DFT results

Task: estimate the HSE06 hybrid DFT result for orthorhombic Ca3AsN(001) (outermost layer 2 Ca, subsurface Ca, from the bulk band edges).
Answer: electron affinity χ 0.43 eV